[DFT (r2SCAN)] cubic perovskite strontium germanate, (211) facet: VBM depth below vacuum = 6.52 eV
[DFT (r2SCAN)] NaPb3 in Pm-3m: mass density = 9.14 g/cc, decomposition energy (negative if stable) = -12 meV per atom, cohesive energy per atom = 2.54 eV per atom, density of states at the Fermi level = 0.63 per eV per atom
[HSE06, intrinsic part, bands filled at 300 K] BiSc3Te3 in P21/m: spin Hall conductivity σSH from the HSE06 hybrid functional = -34 ħ/e S/cm, unconventional spin Hall conductivity (HSE06, spin polarisation along the spin flow) = 142 ħ/e S/cm
[DFT (r2SCAN)] Sc5Se3 in Pnma, (110) facet: E_surf = 0.91 J m-2
[r2SCANh] Sc2GeTe4 in R-3m: formation energy per atom = -1.00 eV per atom
[DFT (r2SCAN)] AgAl5S8 in F-43m: mass density = 3.20 g/cc, decomposition energy (negative if stable) = 27 meV per atom, cohesive energy per atom = 4.30 eV per atom; vs experiment: Ag0.5Al2.5S4 (alloy, spinel, Fd-3m): density 3.26 g/cm³ (X-ray density)
[DFT (r2SCAN)] K3Pt4Pb4 in I-43m: mean atomic volume = 27.4 Å³/atom
[the Boltzmann equation for a metal (on r2SCAN's electron-phonon coupling, with PBEsol's spin-orbit correction)] Sc3SnO in P4/mbm: conduction-electron mean free path at 300 K calculated with r2SCAN plus any correction for spin-orbit interaction = 3.6 nm, intrinsic (phonon-limited) resistivity ρe-ph at T = 300 K (r²SCAN plus SOC correction, if any) = 71.76 μΩ cm, ρ(300 K) for 8 nm × 8 nm wire (r2SCAN, SOC-corrected where applicable) = 67.6 μΩ cm, r2SCAN Drude scattering time τ of electrons at 300 K, including any SOC correction = 12.5 fs, ρ_max/ρ_min over crystal directions = 1.77, minimum eigenvalue of the electron-phonon resistivity tensor ρe-ph at 300 K = 51.01 μΩ cm
[DFT (r2SCAN)] Fe7Al12 in P-1: mass density = 4.61 g/cc, decomposition energy (negative if stable) = 23 meV per atom, cohesive energy per atom = 4.22 eV per atom, density of states at the Fermi level = 0.38 per eV per atom
[a fit to the RPA's screening (on r2SCAN's bands)] Y6UO12 in R-3: range-separation parameter μ = 1.41 Å⁻¹
[DFT (r2SCAN)] Ba2MgH6 in P-3m1: mean atomic volume = 14.1 Å³/atom
[DFT (r2SCAN)] ScAl7N8 in Cm, (021) facet: E_surf = 2.13 J m-2
[DFT (r2SCAN)] Y2Pt2In in P4/mbm: mass density = 10.31 g/cc, cohesive energy per atom = 5.58 eV per atom, density of states at the Fermi level = 0.57 per eV per atom
[G0W0 from r2SCAN (with r2SCAN's spin-orbit coupling added)] Y3SbO7 in Cmcm: smallest direct bandgap in single-shot GW (G₀W₀) with spin–orbit effects = 5.77 eV, calculated Eg,dir − Eg (G0W0+SOC) = 0.26 eV
[DFT (r2SCAN)] CaNi2Sn in P63/mmc: mass density = 5.82 g/cc, decomposition energy (negative if stable) = 49 meV per atom, cohesive energy per atom = 3.97 eV per atom, density of states at the Fermi level = 0.53 per eV per atom
[Ziman's formula (on r2SCAN's electron-phonon coupling, with PBEsol's spin-orbit correction)] Cu2HfIn in Fm-3m: (1/ρ)(dρ/dT) of the phonon-limited resistivity at 300 K in r2SCAN with any SOC correction = 0.347 % per K
[Boltzmann equation in r2SCAN, with Ba's mass set to 34.3] Ba2YGaTe5 in Cmc21, temperature: 300, mass of: Ba, mass: 34.3: directionally averaged κL at 300 K from the r2SCAN phonon BTE with one element's mass altered = 1.51 W/mK, r2SCAN Boltzmann-transport lattice thermal conductivity κl along the best-conducting direction at 300 K after mass substitution on one element = 2.95 W/mK, lowest directional κL at 300 K (r2SCAN, phonon BTE, mass of one element altered) = 0.71 W/mK, ratio of maximum to minimum directional lattice thermal conductivity at 300 K from the Boltzmann transport equation with r2SCAN and an altered atomic mass for one element = 4.14, mean phonon thermal conductivity of the isotopically pure crystal at 300 K from the Boltzmann transport equation in r2SCAN, with the mass of one element altered = 1.52 W/mK, mean relative phonon linewidth at 300 K (BTE, r2SCAN, one element's mass changed) = 2.09 %
[hybrid DFT (HSE06)] Ra2Ge in Pnma: mass density = 6.71 g/cc, decomposition energy (negative if stable) = -39 meV per atom
[DFT (r2SCAN)] γ-indium(III) selenide: magnetic moment per atom = 0.00 Bohr magnetons per atom
[DFT (r2SCAN)] Pd6Ag3Sn in C2/m: magnetic moment per atom = 0.00 Bohr magnetons per atom
[DFT (r2SCAN)] Sm2Ge2O7 in C2/m, (31-1) surface: E_surf = 1.11 J m-2
[DFT (r2SCAN)] Zr6N in R-3: bulk modulus K = 113 GPa
[r2SCAN0] Ruddlesden-Popper Ba2SnO4 in I4/mmm: magnetic moment per atom = 0.00 Bohr magnetons per atom
[hybrid DFT (HSE06)] Bi4O7 in P-1 (remark: without LO-TO splitting): highest phonon wavenumber at q = 0 (without LO–TO splitting) = 684 cm^-1